When monoclinic Ge4HfSi2Ta2 (space group P2, No. 3) is calculated with SCAN (remark: doubtful: it includes the strain energy of another functional's geometry), the energy relative to the composition-weighted average of Ta3Ge4Si2 and Hf3Ge4Si2 in their C222 forms is -14.15 meV per atom.